Calculated properties

Compound & Case & Method & Remark & Mean F-Y ICOHP (added F bonded to 3 Y) [eV] & Mean F-Y bond order ICOBI (added F bonded to 3 Y) \\
\hline
surface-hydroxylated bixbyite Y$_2$O$_3$(111) (3.1 × 10¹⁴ bridging OH/cm²) after HF uptake of 1.0 × 10¹⁴ cm⁻² & lateral cell area of 1.94 nm² & r2SCAN+rVV10 & from a provisional projection & -2.11 & 0.23 \\